compound  symmetry  case  method  remark  result
rhombohedral Rh2OS2  R3m  -  r2SCAN+rVV10  -  volume 15.8 Å³/atom
GaNbO4  I41/a  -  DFT (r2SCAN)  -  net moment 0.00 μB/atom
Mn2Pd5Au5  C2/m  -  DFT (r2SCAN)  -  largest atomic moment 4.27 μB; magnetisation 0.57 T; size of the spin polarisation at Fermi level 3 %; lead of parallel spins over the best other order 7 meV per magnetic atom
tetragonal PdRh3Fe8  I4/mmm  -  DFT (r2SCAN)  -  net moment 2.29 μB/atom
orthorhombic TiLa2O5  Cmc21  (401) surface plane  DFT (r2SCAN)  -  surface energy 1.02 J/m2
orthorhombic Fe4Re  Fmmm  -  DFT (r2SCAN)  -  bulk modulus 204 GPa
LaFe3O6  Iba2  -  DFT (r2SCAN)  -  net moment 0.00 μB/atom
marcasite iron ditelluride  Pnnm  (010) surface plane, non-spin-polarized  DFT (r2SCAN)  -  surface energy 0.95 J/m2
triclinic AgIn2O6H4  P-1  (01-1) surface plane  r2SCAN+rVV10  may be polar  surface energy 1.18 J/m2
orthorhombic AlSi6  Imma  -  DFT (r2SCAN)  -  energy of formation 0.04 eV/atom
monoclinic VHf2Mg2N5  C2/m  double counting: fixed, bands: pbesol, kelvin: 600  PBEsol+DMFT at 600 K with a fixed double counting  -  magnetic ions' share of the states at the poorer edge of the gap by DMFT, taken as 0 if there is no gap or a wide band sets it 0.00 %
monoclinic Co2K2O3  C2/m  -  DFT (r2SCAN)  -  bulk modulus 51 GPa